In₂GaAl₅N₈ (Cm, No. 8) | PET-OMAD-S (machine-learned potential) | atomic volume: 11.7 Å³/atom
V₂PdCu (P4/mmm, No. 123), +4.5% [001]/[110] shear strain | AM05 | near-Fermi-level density of states (DOS, window half-width ≈ 0.2 eV): 0.989 states/eV per atom | average band velocity magnitude at EF: 3.114 10⁵ m/s | strain energy per atom: 10.19 meV atom⁻¹ | τ_shear: 5.612 GPa
epsilon-Ti2N (P42/mnm), -4.5% uniaxial strain along [001] | OFR2 | near-Fermi-level density of states (DOS, window half-width ≈ 0.2 eV): 0.465 states/eV per atom | strain energy per atom: 35.13 meV atom⁻¹ | uniaxial tensile stress (negative in compression): -21.23 GPa
C₈H₁₈As₂O₄ (C2/m, No. 12), at a pressure of 2 GPa | HSE06+D3 (remark: doubtful) | electron effective mass: 2.86 mₑ
HfMgTi₂P₂ (I4mm, No. 107) | DFT (r2SCAN) | B0: 129 GPa
Ti₂NbRuN₄ (P-6m2, No. 187) | DFT-PBEsol | near-Fermi-level density of states (DOS, window half-width ≈ 0.2 eV): 0.452 states/eV per atom
TiTaO₄ (C2/m, No. 12) | DFT (r2SCAN) | crystal density: 6.231 g/cm3 | average nearest-neighbor distance: 1.912 angstrom | lattice parameter a: 12.69 angstrom | b: 3.844 angstrom | unit-cell parameter c: 6.743 angstrom | lattice angle β of the conventional cell: 108.3 deg
C18H16Cl2N4Pd (P-1), at 1.5 GPa | HSE06+D3 | longest Cl–neighbour distance in the first coordination sphere: 2.290 angstrom | change in cell volume: -8.966 %
Fe₂WCSn (P4/mmm, No. 123), fixed Fe₂CrCSn cell | PET-OMat-S (machine-learned potential) | elastic constant C44: 91.26 GPa | VRH Poisson's ratio: 0.307 | polycrystalline longitudinal sound velocity: 6.056 km/s | transverse elastic wave velocity in the polycrystal: 3.194 km/s | Debye temperature from elastic constants: 467.3 K
cubic CaVO₃, fixed SrVO₃ cell | DFT (LDA) | calculated energy gap: 0.00 eV
YGaSnSi (P4/mmm) | hybrid DFT (HSE06) | calculated energy gap: 0.00 eV
potassium hexahydridosilicate (K₂SiH₆) (Fm-3m, No. 225) | DFT-PBEsol | VRH Poisson's ratio: 0.251 | polycrystalline longitudinal sound velocity: 4.795 km/s | transverse elastic wave velocity in the polycrystal: 2.764 km/s | Debye temperature from elastic constants: 395.6 K
MgCd₃SSe₃ (P3m1, No. 156) | DFT-PBEsol | formation energy: -0.73 eV atom⁻¹
trilithium niobate (Li₃NbO₄) (I-42m, No. 121) | MS1 | calculated direct gap Eg,dir: 5.777 eV
Ti₂AlN (P6₃/mmc, No. 194), biaxial ε∥ = -0.75%, (11-20) plane | MACE-MPA-0 (machine-learned potential) | strain energy per atom: 1.763 meV atom⁻¹ | mean in-plane stress σ∥ (positive = tensile): -2.888 GPa
TaNbWMo (F-43m) | DFT-PBEsol | B0: 249 GPa